As for Ge in the film (site 3, with 4 Ti and 2 Si as neighbours) at a contact of amorphous Ti0.33(Si,Ge)0.67 on Si0.5Ge0.5, sample 3 was studied in HSE06 (our DFT code, unrelaxed), where its segregation energy relative to the bulk equals -1.16 eV and its change in electron barrier height (ΔΦ$_B$,n) equals -0.159 eV.
Within r2SCAN (CP2K, on a learned potential's structure), B hopping along Si⁰-Si²⁺-O at a Si(110)/SiO2 interface, model E (entry 21: Si-Si 2.37 Å, Si-O-Si 134°) at +0.1% strain with charge +1 is found to have a formation energy (references: atom in bulk crystalline Si, host with the same charge) of 1.43 eV.
Within r2SCAN, a (11$\bar{2}$3) GB in Ru containing C and S interstitials (sites 1 and 2, respectively), a vacancy at the open site and C substituting for Ru at the compressed site is found to have an excess volume per unit grain boundary area of 1.43 angstrom and a specific resistance AR of 1.087 fΩ m².
Within r2SCAN, a Σ = 5 (310) grain boundary in copper with a substitutional S solute occupying the roomy site is found to have an excess volume per unit grain boundary area of 1.17 angstrom and a specific resistance AR of 0.966 fΩ m².
substitutional S on Si site 2 (3 Ge and 1 Si neighbors) in layer 4 of the a-Ti$_{0.33}$(Si,Ge)0.67/Si$_{0.5}$Ge$_{0.5}$ interface (sample 4) was studied in HSE06 + spin-orbit coupling, where its segregation energy relative to the bulk equals -0.41 eV and its change in electron barrier height (ΔΦ$_B$,n) equals -0.451 eV.
a Σ17(530) grain boundary in Cu, second form was studied in LDA (SIESTA, unrelaxed, basis: single-ζ polarised, mesh ang: 24, reach ang: 9, transmission mesh ang: 130), where its specific resistance AR equals 0.204 fΩ m².
diffusion of phosphorus via Si⁰–Si²⁺–O in Si(001)/SiO$_2$ interface model B (entry 29, d(Si–Si) = 2.36 Å, ∠Si–O–Si = 143°) was studied in HSE06, where its energy difference for the hop (final minus initial) equals -0.06 eV.
Within HSE06 + spin-orbit coupling, substitutional C at the Ge site with 6 Ti and 2 Si neighbours (site 11) in the amorphous layer of the a-Ti$_{0.50}$(Si,Ge)0.50/Si$_{0.5}$Ge$_{0.5}$ contact (sample 10) is found to have a segregation energy relative to the bulk of -0.24 eV and a change in electron barrier height (ΔΦ$_B$,n) of -0.05 eV.